| crystal | system | theory | remark | result |
|---|---|---|---|---|
| SiO$_{2}$(101) (α-cristobalite, 4.9 single silanols/nm²) | band of the Si-O stretch of OH bonded to Si (mixed with the motion of the slab's own bonds; the lower in wavenumber of 2 such; one mode per cell) at the reacting site after the step O-H* + HfCl4 → O-HfCl3* + HCl, 1.6 nm² cell | r2SCAN+rVV10 | not checked against measurements; the product may have lower forms | surface-normal component of the infrared intensity per cell 39 km/mol |
| hydroxylated α-Al2O3(0001), with 15.3 bridging OH per nm² | band of the Al-O stretch of OH bonded to two Al (mixed with the bend of OH bonded to two Al; one mode per cell) at the reacting site after the step O-H* + (O)2HfCl2* → (O)3HfCl* + HCl (earlier: HfCl4 binds at O-H and loses Cl as HCl, then the grafted group loses Cl as HCl to another O-H), 1.4 nm² cell | r2SCAN+rVV10 | not checked against measurements; the product may have lower forms; less sure, as it couples to atoms that were held | surface-normal component of the infrared intensity per cell 22 km/mol |
| pristine Si(001)(2×1) | band of the bend of SiH bonded to three Si (2 modes per cell) at the reacting site after the step GeH3CH3(g) → GeH2CH3* + H* (at the two atoms of one dimer (bare Si and bare Si)), 2.4 nm² cell | GGA-PBEsol | not checked against measurements; the product may have lower forms; rough, from few k-points | total in-plane IR intensity per cell (both components added) 510 km/mol |
| bare amorphous InGaZnO$_{4}$ | band of the symmetric C-H stretch of CH3 bonded to Al (the higher in wavenumber of 2 such; one mode per cell) at the reacting site before the step AlMe2* → AlMe* + Me* (earlier: AlMe3 monomer dissociates at its bond to Me), 1.2 nm² cell | r2SCAN+rVV10 | not checked against measurements; one small patch, and a learned potential made the glass | surface-normal component of the infrared intensity per cell 3.5 km/mol |
| AlN(10$\bar{1}$0) with all Al on-top sites singly occupied by OH and all N on-top sites by H | band of the O-H stretch of weakly hydrogen-bonded OH bonded to Al (3 modes per cell) at the reacting site before the step O-H* + SiMe3(NMe2) → O-SiMe3* + HNMe2, 0.9 nm² cell | GGA-PBEsol | not checked against measurements; rough, from few k-points | total in-plane IR intensity per cell (both components added) 520 km/mol |
| clean Mo(110) | band of the symmetric Mo-C stretch of C bonded to three Mo, O and W (mixed with the skeletal bend at C bonded to three Mo, O and W; the higher in wavenumber of 2 such; one mode per cell) at the reacting site after the step W(CO)6 → W(CO)5* + CO*, 1.1 nm² cell | rev-vdW-DF2 | not checked against measurements; the product may have lower forms | surface-normal component of the infrared intensity per cell 8.5 km/mol |
| Ru(0001) with 0.25 ML of O in hcp hollows, (2×2) | band of the Ru-F stretch of F bonded to Ru and W (mixed with the skeletal bend at W bonded to five F and O; 2 modes per cell) at the reacting site after the step WF6 → WF5* + F*, 1.0 nm² cell | GGA-PBEsol | not checked against measurements; the product may have lower forms | surface-normal component of the infrared intensity per cell 1.5 km/mol |
| (0001) face of beta-Si$_{3}$N$_{4}$ carrying 6.0 NH$_{2}$ sites and 6.0 NH sites per nm² | band of the symmetric N-H stretch of weakly hydrogen-bonded NH2 bonded to Si (3 modes per cell) at the reacting site before the step N-H* + SiPh(OMe)3 → N-SiPh(OMe)2* + MeOH, 1.5 nm² cell | rev-vdW-DF2 | not checked against measurements | surface-normal component of the infrared intensity per cell 0.0 km/mol |
| clean Cu(111) | band of the antisymmetric Si-C stretch of CH3 bonded to Si (mixed with the rock of CH3 bonded to Si; 2 modes per cell) at the reacting site after the step SiMe3(NMe2) → SiMe3* + NMe2*, 0.9 nm² cell | r2SCAN+rVV10 | not checked against measurements; the product may have lower forms | surface-normal component of the infrared intensity per cell 0.1 km/mol |
| clean Ir(111) | band of the rock of CH3 bonded to N (mixed with the antisymmetric deformation of CH3 bonded to N; the highest in wavenumber of 4 such; 3 modes per cell) at the reacting site after the step Hf(NMe2)4 → Hf(NMe2)3* + NMe2*, 1.0 nm² cell | r2SCAN+rVV10 | not checked against measurements; the product may have lower forms | surface-normal component of the infrared intensity per cell 10 km/mol |
| a-HfO$_{2}$ terminated by OH at an areal density of 6.7 nm⁻² | band of the bend of OH bonded to two Hf (the higher in wavenumber of 2 such; one mode per cell) at the reacting site after the step O-H* + SiMe3(NMe2) → O-SiMe3* + HNMe2, 1.2 nm² cell | GGA-PBEsol | not checked against measurements; one small patch, and a learned potential made the glass; the product may have lower forms; rough, from few k-points | total in-plane IR intensity per cell (both components added) 170 km/mol |
| p(2×2) asymmetric-dimer phase of bare Ge(100) | band of the skeletal bend at N bonded to two C, Ge and Hf (mixed with the skeletal bend at Ge bonded to three Ge and N; skeletal bend at CH2 bonded to C and N; the 3rd highest in wavenumber of 3 such; one mode per cell) at the reacting site after the step Hf(NEtMe)4 → Hf(NEtMe)3* + NEtMe*, 1.3 nm² cell | GGA-PBEsol | not checked against measurements; another conformer than in r2SCAN+rVV10; the product may have lower forms | surface-normal component of the infrared intensity per cell 0.4 km/mol |